Simulation summary

Compound, Space group, System, Functional, "Lattice thermal conductivity along the c axis at 300 K (BTE, r2SCAN+U) [W/m-K]"
delafossite AgCoO2, R-3m, temperature: 300, r2SCAN+U, 42.09
Tl2TiO3, Pnma, temperature: 300, r2SCAN+U, 0.88